First-principles data

| Crystal | Symmetry | Case | measured | Theory | Result |
|---|---|---|---|---|---|
| dhcp aluminum | - | (0001) face, 4.7 Å thick | Al (Fm-3m): mean surface energy = 1.1 J/m² (300 K, approximate) | PBEsol+D3(BJ) | surface energy γ 1.28 J m-2 |
| Ge3C | P-4m2, no. 115 | - | - | PBEsol | mean atomic volume 16.9 Å3/atom |
| PtSb | - | (10-10) slab, approximately 11 Å thick, with Pb on the outermost Sb sites | - | revPBE | D(E) averaged from about 0.2 eV below to about 0.2 eV above EF 0.496 states/eV per atom |
| PdWO4 | Cmmm, no. 65 | isolated sheet, layer count 1 | - | rev-vdW-DF2 | average nearest-neighbour interatomic distance 1.949 Å; out-of-plane distance between the outermost atoms 2.503 Å; cell length a 2.976 Å; unit cell dimension b 6.537 Å |
| TiNbGe4 | F222 | - | - | r2SCAN | D(E) averaged from about 0.4 eV below to about 0.4 eV above EF 0.327 states/eV per atom |
| YLuO3 | P3m1, no. 156 | - | - | PBE | cell length a 3.617 Å; unit cell dimension c 5.834 Å |
| Au (gold) | - | (311) face, 13.8 Å thick | - | PBE | average nearest-neighbour interatomic distance 2.882 Å; geometric slab thickness excluding atomic radii 12.28 Å; shortest interatomic distance 2.837 Å |
| RhPtPb4 | Cmme | (110) surface, 7.6 Å film | - | PBE | D(E) averaged from about 0.2 eV below to about 0.2 eV above EF 0.752 states/eV per atom |